DFT results

With r2SCAN+rVV10, we obtain for the reaction SiH2Cl* → SiHCl* + H* (decomposition of an adsorbed fragment; the group's H moves to a surface Si atom that is bonded to its site, and its Si atom bonds to a surface Si atom that is bonded to its site) at neighbouring atoms of two dimers in one row (Si-SiH2Cl and Si-Cl) on Si(001) 2×1 surface without co-adsorbates (cell cross-section 2.36 nm² parallel to the surface) (remark: a bare dimer is flat rather than buckled in some state) a H-Si bond length of the newly formed bond in the product of 1.50 Å and a Si-Si bond length of the newly formed bond in the product of 2.34 Å.